Simulation summary

At the r2SCAN level, the (101̄0) face of ZrNiAl (#189) (Zr-terminated, with Ni beneath) shows an E_vac − EF of 3.70 eV.